Simulation summary

ordered Cd0.5Zn0.5Te [No. 8]; r2SCAN+rVV10; rms displacement at 298 K (Te, a) 0.121 Å; rms displacement at 298 K (Te, b) 0.125 Å; rms displacement at 298 K (Te, c) 0.126 Å